DFT results

We ran PBEsol on HSE06 geometries on F on O's site next to Si on Zr's site in monoclinic ZrO2 (space group P21/c) (charge 0, spin 1/2, on the O site with 4 Zr at a mean 2.21 Å, about C1 symmetry, nucleus: Zr with 7 O at 2.05 to 2.28 Å, 3.43 Å from the atom with the most spin) (remark: this charge is never the stable one) and found that its ⁹¹Zr quadrupole coupling constant CQ is -18.0 MHz and its net spin within the atom's Voronoi cell is 0.014 electrons.

We ran DD-PBE0 on HSE06 geometries on the lanthanum-nitrogen pair (La_Zr–N_O) in ordered Hf0.5Zr0.5O2 (space group Pc) (polar orthorhombic phase, Hf and Zr in alternate (001) planes, charge +1, spin 1/2, on the O site with 2 Hf and 2 Zr at a mean 2.19 Å, about C1 symmetry, nucleus: Zr with 6 O at 1.97 to 2.25 Å and 1 N at 2.17 Å, 2.17 Å from the atom with the most spin) (remark: the sign means little, as η is near 1) and found that its ⁹¹Zr quadrupole coupling constant CQ is 40.1 MHz.